Computed values

compound, case, theory, remark, "change in ionisation energy from the bare film (from the bulk band edge, mean of both faces) [eV]"
"substrate-free HfO2 film 8 cation layers thick, cut parallel to the (011) plane of the monoclinic P21/c crystal", "2 N substituted for 3 O, 1× per 37 Å² surface cell on each side", r²SCAN+rVV10, not checked against measurements, -1.01
a free-standing (100) film of 6 cation layers cut from polar orthorhombic (Pca21) ZrO2, "polar axis c, with 2 HF taken up on each face per 26 Å² cell", HSE06 on r²SCAN+rVV10 geometries, not checked against measurements; the bare film is only metastable; sensitive to the arrangement of H, -0.12